At the rVV10 level, Pt2In (I4/mmm) (at 15 GPa) (remark: doubtful: it includes the strain energy of another functional's geometry) shows an enthalpy difference with respect to the P63/mmc structure of 51.66 meV atom⁻¹. At the PET-OMat-S (machine-learned potential) level, orthorhombic Mn3Ga (Pmm2) (at 4 GPa) shows an enthalpy difference with respect to the P63/mmc structure of 51.13 meV atom⁻¹.